Computed values

crystal; case; theory; remark; isotropic ¹³C hyperfine coupling a [MHz]; axial ¹³C hyperfine coupling b (A∥ = a + 2b) [MHz]; net spin on the atom (in its Voronoi cell) [electrons]
diamond (C); pair made of a C interstitial and As at a substitutional site, charge +2, spin 1/2, about Cs symmetry, nucleus: C with 3 C at 1.31 to 1.43 Å, part of the defect and with the most spin; DD-PBE0 on HSE06 geometries; -; 109; 67.8; 0.571
4H-SiC; pair made of a Mg dopant on a Si site and a B dopant on a Si site, 4H polytype, charge -1, spin 1, on the quasi-cubic site of Si and the quasi-cubic site of Si, about C1 symmetry, nucleus: C with 3 Si at 1.85 to 1.86 Å and 1 Mg at 2.16 Å, 3.53 Å from the atom with the most spin; DD-PBE0 on HSE06 geometries; the ground state is unsure; 18.1; 22.2; 0.472